Simulation summary

| Formula | Space group | System | Theory | Result | measured |
|---|---|---|---|---|---|
| Hf4NiBi2 | I4/mcm | - | r2SCAN meta-GGA | magnetic moment 0.0 Bohr magnetons per atom | - |
| Rh7Ti | Fm-3m | - | r2SCAN meta-GGA | E_form -0.4 eV/atom | - |
| ordered Hg0.25Cd0.75S | I-42m | - | r2SCAN+rVV10 | E_form -0.6 eV/atom | - |
| C3TaTi2 | Pnma | isolated Sr solute atom | DFT (PBEsol) | solution energy of Sr on the Ti site 5.03 eV; ΔH_sol(Sr on Ti site) at saturation 5.15 eV; change in supercell volume on replacing one titanium atom with strontium 12.2 Å^3 | - |
| Ga2Hg5Se8 | I-4m2 | - | r2SCAN+rVV10 | density 7.27 g/cm^3; energy relative to the most stable decomposition products 21 meV atom⁻¹; crystal binding energy relative to isolated atoms 2.48 eV/atom | Ga2Hg5Se8 (cubic): density 7.3806 g/cm³ (X-ray density) |
| CdCu2S3SeSn | Cm | - | the study of doping limits (r2SCAN+rVV10, against HSE06's band edges) | n-type Fermi-level pinning position below the conduction band edge 0.22 eV; p-type doping limit above the VBM 0.19 eV | - |
| S3SbSc | Pnma | - | HSE06 with spin-orbit coupling | HSE06 direct–fundamental gap difference including SOC 0.07 eV; E_g(HSE06) − E_g(HSE06+SOC) 0.04 eV | - |
| SnTi3 | Cmcm | - | r2SCAN meta-GGA | minimum swap energy ΔE_swap over pairs of unlike atoms 1.62 eV | - |
| Gd2Na2Sb2Se9 | C2/m | - | r2SCAN+rVV10 | bulk modulus B_0 34 GPa | - |
| GeRb3Se3(210) slab | C2/c | - | r2SCAN+rVV10 | surface formation energy 0.4 J m⁻² | - |
| In2Se4Te(100) slab | I4/m | - | r2SCAN meta-GGA | surface formation energy 0.2 J m⁻² | - |
| Cd2CuGaTe4(110) slab | I-42m | - | band alignment (HSE06, as a correction to r2SCAN+rVV10) | lower of the HSE06 electron and hole injection barriers from InP -0.15 eV; hybrid-functional (HSE06) hole barrier ΔE_v from InP for the most stable surface -0.15 eV; E_CBM − E_CBM(InP) for the most stable facet in HSE06 0.06 eV | - |